Computed values

compound, case, functional, result
aqueous [B(C2H4NO2)(C2H5NO2)(OH)2], "tetrahedral, singlet, ligand bound by 1 amine N and 1 carboxyl O, protonated at amine N; ligand, in any protonation state: glycinate", B3LYP-D4/C-PCM with no outer waters, O–H bond length of the H with the most positive partial charge 0.967 Å; zero-point energy correction 495.2 kJ/mol; number of atoms coordinated to B 4
uncharged aqueous species [Mg(NO₃)(OH)(H₂O)₄], "octahedral, singlet, ligand bound by 1 O; ligand, in any protonation state: nitrate", B3LYP-D4/C-PCM with no outer waters, O–H bond length of the H with the most positive partial charge 0.970 Å; zero-point energy correction 327.1 kJ/mol; number of atoms coordinated to Mg 6
[Ca(C₁₀H₁₂N₂O₈)(H₂O)₂]2- (solvent: water), "dodecahedral, singlet, ligand bound by 2 amine N and 4 carboxyl O; ligand, in any protonation state: ethylenediaminetetraacetate", B3LYP-D4/C-PCM with no outer waters, O–H bond length of the H with the most positive partial charge 0.970 Å; zero-point energy correction 743.1 kJ/mol; number of atoms coordinated to Ca 8
aqueous [Mg(C4H5O6)(H2O)5]⁺, "octahedral, singlet, ligand bound by 1 carboxyl O, protonated at alcohol O ×2 and carboxyl O; ligand, in any protonation state: L-tartrate", B3LYP-D4/C-PCM with no outer waters, O–H bond length of the H with the most positive partial charge 0.977 Å; zero-point energy correction 594.8 kJ/mol; number of atoms coordinated to Mg 6